Computed values

An O atom (bonded to 2 Ga and 1 Zn; 3.07 Å from the defect) at an O vacancy holding two H (charge +2; as one H on metal and a hydroxyl; the missing O was bonded to 1 Ga and 3 Zn; nearest metals Zn at 1.8 Å, Zn at 1.9 Å, Zn at 2.7 Å, Ga at 3.1 Å and In at 3.4 Å) in non-crystalline InGaZnO4 was studied in LAK on r²SCAN geometries (remark: such values missed their lab check; a learned potential made the glass; the sign means little, as η is near 1), where its quadrupole coupling C_Q of ¹⁷O equals 4.21 MHz.